Calculated properties

LAK on r²SCAN geometries gives bulk InSb (F-43m) in which 3.12% of the indium sites are occupied by zinc (impurity density 4.5×10²⁰ cm⁻³) (neutral dopants in a periodic supercell, lattice constants fixed at the undoped r2SCAN+rVV10 values, without SOC) (remark: not checked against measurements) a number of free holes per dopant of 1.